Si4O5N2 on Si(001), Si dangling bond (backed by three Si, a model of the Pb1 centre) near the interface, 1.0 Å into the Si from interface 2, total charge 0, reaction: Si-H + H2O → Si-OH + H2 | r2SCAN+rVV10 + transition-state theory with a kT/h prefactor (remark: one path at one site in one model; the bonds that change differ from those named; the products have a lower arrangement; not checked against measurements) | log10 of the zero-point-corrected reverse rate per second (at 125 °C) -4.9 | log10 of the zero-point-corrected reverse rate per second (at 400 °C) 2.6
a Ga dangling bond (backed by two As and one O) near the interface of Al2O3 on cation-terminated In0.5Ga0.5As(001), 0.5 Å into the In0.5Ga0.5As from interface 2, the lower cation-terminated (001) face of In0.5Ga0.5As against Al2O3, total charge 0, reaction: Ga• + H2O → Ga-OH + H | HISS + transition-state theory with a kT/h prefactor (remark: one path at one site in one model; the released atom ends up bonded, not free; the products have a lower arrangement; not checked against measurements) | log10 of the zero-point-corrected reverse rate per second (at 125 °C) 9.0 | log10 of the zero-point-corrected reverse rate per second (at 400 °C) 10.8
near-interfacial V_O in an amorphous HfO2/InGaZnO4 bilayer, both layers amorphous, 6.7 Å into the amorphous InGaZnO4 from interface 2, total charge 0, reaction: the O vacancy + H2 → 2 H on its cations | r2SCAN + transition-state theory with a kT/h prefactor (remark: one path at one site in one model; may include a change elsewhere in the stack; the products have a lower arrangement; not checked against measurements) | log10 of the zero-point-corrected reverse rate per second (at 125 °C) -0.2 | log10 of the zero-point-corrected reverse rate per second (at 400 °C) 5.4
vacant O site near the junction of Al2O3 with the (001) surface of Ge, 0.4 Å into the amorphous Al2O3 from interface 1, the upper (001) face of Ge against Al2O3, total charge +1, reaction: H in the O vacancy → the vacancy + H on a nearby anion | r2SCAN + transition-state theory with a kT/h prefactor (remark: one path at one site in one model; an end point may not be fully relaxed; may include a change elsewhere in the stack; the products have a lower arrangement; not checked against measurements) | log10 of the zero-point-corrected reverse rate per second (at 125 °C) -3.1 | log10 of the zero-point-corrected reverse rate per second (at 400 °C) 3.7
O_3≡Si• defect near the SiO2/Si(001) interface (model 2), 2.6 Å into the amorphous SiO2 from interface 1, total charge 0, reaction: Si-H → bare Si + H on a nearby anion | HSE06 + transition-state theory with a kT/h prefactor (remark: one path at one site in one model; the products have a lower arrangement; this method missed its lab check) | log10 of the zero-point-corrected reverse rate per second (at 125 °C) 3.6 | log10 of the zero-point-corrected reverse rate per second (at 400 °C) 7.6
Si2N• center near the Si3N4/Si(001) interface, 1.6 Å into the amorphous Si3N4 from interface 2, total charge 0, reaction: N-H → bare N + H in a nearby bond | HSE06 + transition-state theory with a kT/h prefactor (remark: one path at one site in one model; the atom ends bonded to another, not bare; not checked against measurements) | log10 of the zero-point-corrected reverse rate per second (at 125 °C) 1.0 | log10 of the zero-point-corrected reverse rate per second (at 400 °C) 6.1
Si dangling bond with three O back bonds near the interface of SiO2 on 4H-SiC{0001} polar faces, 4.6 Å into the amorphous SiO2 from interface 1, the Si face, (0001), of 4H-SiC against SiO2, total charge 0, reaction: Si• + NH3 → Si-NH2 + H | RPBE + transition-state theory with a kT/h prefactor (remark: one path at one site in one model; the bonds that change differ from those named; not checked against measurements) | log10 of the zero-point-corrected reverse rate per second (at 125 °C) 8.4 | log10 of the zero-point-corrected reverse rate per second (at 400 °C) 10.5
an N vacancy near the interface of Si3N4 on the polar faces of GaN, 0.8 Å into the GaN from interface 2, the N face, (000-1), of GaN against Si3N4, total charge +1, reaction: the N vacancy + H2 → 2 H on its cations | HISS + transition-state theory with a kT/h prefactor (remark: one path at one site in one model; the H2 is bound to the site; not checked against measurements) | log10 of the zero-point-corrected reverse rate per second (at 125 °C) -6.1 | log10 of the zero-point-corrected reverse rate per second (at 400 °C) 1.9
near-interfacial V_O in an amorphous HfO2/InGaZn4O7 bilayer, both layers amorphous, 1.8 Å into the amorphous HfO2 from interface 1, total charge +2, reaction: H in the O vacancy + H on a nearby anion → the vacancy + H2 | HISS + transition-state theory with a kT/h prefactor (remark: one path at one site in one model; may include a change elsewhere in the stack; not checked against measurements) | log10 of the zero-point-corrected reverse rate per second (at 125 °C) 1.2 | log10 of the zero-point-corrected reverse rate per second (at 400 °C) 6.2
Si₂O≡Si• defect at the SiO2/Si0.75Ge0.25(001) interface, Si0.75Ge0.25 pseudomorphic to Si, 0.7 Å into the Si0.75Ge0.25 from interface 2, total charge 0, reaction: Si-H + HF → Si-F + H2 | r2SCAN+rVV10 + transition-state theory with a kT/h prefactor (remark: one path at one site in one model; an end point may not be fully relaxed; the products have a lower arrangement; not checked against measurements) | log10 of the zero-point-corrected reverse rate per second (at 125 °C) -5.2 | log10 of the zero-point-corrected reverse rate per second (at 400 °C) 2.4
•N≡Ga2Al center near the SiO2 interface with polar Al0.25Ga0.75N surfaces, 0.8 Å into the Al0.25Ga0.75N from interface 2, the N face, (000-1), of Al0.25Ga0.75N against SiO2, total charge 0, reaction: N• + H2 → N-H + H | RPBE + transition-state theory with a kT/h prefactor (remark: one path at one site in one model; not checked against measurements) | log10 of the zero-point-corrected reverse rate per second (at 125 °C) 5.4 | log10 of the zero-point-corrected reverse rate per second (at 400 °C) 8.7
N-vacancy defect near the interface of pseudomorphically strained Al0.25Ga0.75N on GaN(0001), 1.0 Å into the Al0.25Ga0.75N from interface 1, the Ga face, (0001), of GaN against Al0.25Ga0.75N, total charge +2, reaction: H in the N vacancy → the vacancy + H on a nearby anion | HISS + transition-state theory with a kT/h prefactor (remark: one path at one site in one model; the products have a lower arrangement; not checked against measurements) | log10 of the zero-point-corrected reverse rate per second (at 125 °C) 2.8 | log10 of the zero-point-corrected reverse rate per second (at 400 °C) 7.1
oxygen vacancy near the a-SiO2/a-InGaZnO4 interface (model 2), 0.5 Å into the amorphous InGaZnO4 from interface 2, total charge +2, reaction: H in the O vacancy + H on a nearby anion → the vacancy + H2 | HSE06 + transition-state theory with a kT/h prefactor (remark: one path at one site in one model; an end point may not be fully relaxed; more than one step, with one saddle converged; the path dips below its end; not checked against measurements) | log10 of the zero-point-corrected reverse rate per second (at 125 °C) -16.4 | log10 of the zero-point-corrected reverse rate per second (at 400 °C) -4.2
a Si dangling bond (backed by two Si and one O) near the interface of HfO2/SiO2 on Si(001), 0.6 Å into the Si from interface 1, the upper (001) face of Si against SiO2, total charge 0, reaction: Si-H + H2O → Si-OH + H2 | RPBE + transition-state theory with a kT/h prefactor (remark: one path at one site in one model; the products have a lower arrangement; not checked against measurements) | log10 of the zero-point-corrected reverse rate per second (at 125 °C) -4.1 | log10 of the zero-point-corrected reverse rate per second (at 400 °C) 3.1
Si2N2O on Si(001), Si dangling bond (backed by three Si, a centre of the Pb family) near the interface, 0.8 Å into the Si from interface 1, total charge +1, reaction: Si-H → bare Si + H in a nearby bond | r2SCAN + transition-state theory with a kT/h prefactor (remark: one path at one site in one model; the same calculation in HSE06 missed its lab check) | log10 of the zero-point-corrected reverse rate per second (at 125 °C) 2.7 | log10 of the zero-point-corrected reverse rate per second (at 400 °C) 7.1
O₂Ge≡Ge• centre near the GeO2/Ge(001) interface, model 2, 1.1 Å into the amorphous GeO2 from interface 1, total charge 0, reaction: Ge• + HF → Ge-F + H | HSE06 + transition-state theory with a kT/h prefactor (remark: one path at one site in one model; a route with other bond changes is lower; an end point may not be fully relaxed; more than one step, with one saddle converged; not checked against measurements) | log10 of the zero-point-corrected reverse rate per second (at 125 °C) 3.6 | log10 of the zero-point-corrected reverse rate per second (at 400 °C) 7.6
near-interfacial V_O in an amorphous HfO2/In3GaZn2O8 bilayer, both layers amorphous, 1.4 Å into the amorphous HfO2 from interface 2, total charge +2, reaction: H in the O vacancy + H on a nearby anion → the vacancy + H2 | r2SCAN + transition-state theory with a kT/h prefactor (remark: one path at one site in one model; the H2 is bound to the site; an end point may not be fully relaxed; may include a change elsewhere in the stack; not checked against measurements) | log10 of the zero-point-corrected reverse rate per second (at 125 °C) 8.7 | log10 of the zero-point-corrected reverse rate per second (at 400 °C) 10.6
near-interfacial V_O in an amorphous Al2O3/InGaZnO4 bilayer, both layers amorphous, 1.2 Å into the amorphous Al2O3 from interface 1, total charge +1, reaction: H in the O vacancy → the vacancy + H on a nearby anion | HISS + transition-state theory with a kT/h prefactor (remark: one path at one site in one model; the products have a lower arrangement; not checked against measurements) | log10 of the zero-point-corrected reverse rate per second (at 125 °C) 1.3 | log10 of the zero-point-corrected reverse rate per second (at 400 °C) 6.3
near-interface N dangling bond back-bonded to three Ga for SiO2 on polar GaN faces, 1.0 Å into the GaN from interface 2, the N face, (000-1), of GaN against SiO2, total charge 0, reaction: N• + H2 → N-H + H | HSE06 + transition-state theory with a kT/h prefactor (remark: one path at one site in one model; the products have a lower arrangement; not checked against measurements) | log10 of the zero-point-corrected reverse rate per second (at 125 °C) 0.6 | log10 of the zero-point-corrected reverse rate per second (at 400 °C) 5.9
Si dangling bond (back-bonded to two Ge and one O) near the HfO2/SiO2/Si0.75Ge0.25(001) interface with Si0.75Ge0.25 strained to Si, 0.4 Å into the Si0.75Ge0.25 from interface 4, the lower (001) face of Si0.75Ge0.25 against SiO2, total charge -1, reaction: Si-H → bare Si + H in a nearby bond | r2SCAN + transition-state theory with a kT/h prefactor (remark: one path at one site in one model; the bonds that change differ from those named; the same calculation in HSE06 missed its lab check) | log10 of the zero-point-corrected reverse rate per second (at 125 °C) 6.2 | log10 of the zero-point-corrected reverse rate per second (at 400 °C) 9.2
a Si dangling bond (backed by three N) near the interface of Si3N4 on the polar faces of Al0.25Ga0.75N, 5.1 Å into the amorphous Si3N4 from interface 2, the N face, (000-1), of Al0.25Ga0.75N against Si3N4, total charge 0, reaction: Si-H + H′2 → Si-H′ + HH′ | RPBE + transition-state theory with a kT/h prefactor (remark: one path at one site in one model; the products have a lower arrangement; not checked against measurements) | log10 of the zero-point-corrected reverse rate per second (at 125 °C) 7.7 | log10 of the zero-point-corrected reverse rate per second (at 400 °C) 10.1
a Ga dangling bond (backed by three N) near the interface of Al2O3 on Al0.25Ga0.75N(0001), 0.9 Å into the Al0.25Ga0.75N from interface 1, the Ga face, (0001), of Al0.25Ga0.75N against Al2O3, total charge 0, reaction: Ga• + HCl → Ga-Cl + H | HSE06 + transition-state theory with a kT/h prefactor (remark: one path at one site in one model; not checked against measurements) | log10 of the zero-point-corrected reverse rate per second (at 125 °C) 5.2 | log10 of the zero-point-corrected reverse rate per second (at 400 °C) 8.6
regular Al-O bond near the interface of amorphous Al2O3 on cubic bixbyite (Ia3̄) In2O3(001), 2.0 Å into the amorphous Al2O3 from interface 2, total charge 0, reaction: Al-O + H2 → Al-H + H-O | r2SCAN+rVV10 + transition-state theory with a kT/h prefactor (remark: one path at one site in one model; may include a change elsewhere in the stack; an end point may not be fully relaxed; not checked against measurements) | log10 of the zero-point-corrected reverse rate per second (at 125 °C) 7.1 | log10 of the zero-point-corrected reverse rate per second (at 400 °C) 9.7
near-interfacial V_O in an amorphous HfO2/In2O3 bilayer, both layers amorphous, 0.3 Å into the amorphous In2O3 from interface 2, total charge 0, reaction: the O vacancy + H2 → 2 H on its cations | r2SCAN+rVV10 + transition-state theory with a kT/h prefactor (remark: one path at one site in one model; an end point may not be fully relaxed; not checked against measurements) | log10 of the zero-point-corrected reverse rate per second (at 125 °C) 4.3 | log10 of the zero-point-corrected reverse rate per second (at 400 °C) 8.0
host-network oxygen near the interface of a-InGaZn4O7 covered by a-Al2O3, 6.7 Å into the amorphous InGaZn4O7 from interface 2, total charge +1, reaction: O-H → H on another O, sought towards the channel's middle | HSE06 + transition-state theory with a kT/h prefactor (remark: one path at one site in one model; the products have a lower arrangement; not checked against measurements) | log10 of the zero-point-corrected reverse rate per second (at 125 °C) 7.8 | log10 of the zero-point-corrected reverse rate per second (at 400 °C) 10.1
near-interfacial V_O in an amorphous Al2O3/InGa3Zn2O8 bilayer, both layers amorphous, 1.2 Å into the amorphous Al2O3 from interface 1, total charge 0, reaction: the O vacancy + H2 → 2 H on its cations | HSE06 + transition-state theory with a kT/h prefactor (remark: one path at one site in one model; the products have a lower arrangement; not checked against measurements) | log10 of the zero-point-corrected reverse rate per second (at 125 °C) 2.3 | log10 of the zero-point-corrected reverse rate per second (at 400 °C) 6.9
unsaturated bond on a C atom bonded to three Si atoms, close to the interface of Al2O3 on 4H-SiC(0001), 1.0 Å into the 4H-SiC from interface 2, the C face, (000-1), of 4H-SiC against Al2O3, total charge 0, reaction: among the atoms of C• + H2, a step that breaks C-H and Al-H and forms C-H, Al-H and Al-H | r2SCAN + transition-state theory with a kT/h prefactor (remark: one path at one site in one model; a more direct path may be much lower; an end point may not be fully relaxed; more than one step, with one saddle converged; the same calculation in HSE06 missed its lab check) | log10 of the zero-point-corrected reverse rate per second (at 125 °C) 3.2 | log10 of the zero-point-corrected reverse rate per second (at 400 °C) 7.4
•Si≡Si3 defect near the HfO2/Si(001) interface, 0.7 Å into the Si from interface 2, the lower (001) face of Si against HfO2, total charge 0, reaction: Si-H → bare Si + H in a nearby bond | r2SCAN + transition-state theory with a kT/h prefactor (remark: one path at one site in one model; the products have a lower arrangement; the same calculation in HSE06 missed its lab check) | log10 of the zero-point-corrected reverse rate per second (at 125 °C) 7.1 | log10 of the zero-point-corrected reverse rate per second (at 400 °C) 9.7
Si dangling bond (backed by three N) near the interface of SiO2 on Si3N4, 2.0 Å into the amorphous Si3N4 from interface 1, total charge 0, reaction: Si-H → bare Si + H on a nearby anion | HISS + transition-state theory with a kT/h prefactor (remark: one path at one site in one model; the products have a lower arrangement; not checked against measurements) | log10 of the zero-point-corrected reverse rate per second (at 125 °C) -5.6 | log10 of the zero-point-corrected reverse rate per second (at 400 °C) 2.2
Si₂Ge≡Ge• centre near the SiO2/relaxed Si0.5Ge0.5(001) interface, 0.5 Å into the Si0.5Ge0.5 from interface 2, total charge 0, reaction: Ge• + H2 → Ge-H + H | LC-ωPBE + transition-state theory with a kT/h prefactor (remark: one path at one site in one model; the released atom ends up bonded, not free; the same calculation in HSE06 missed its lab check) | log10 of the zero-point-corrected reverse rate per second (at 125 °C) -4.6 | log10 of the zero-point-corrected reverse rate per second (at 400 °C) 2.8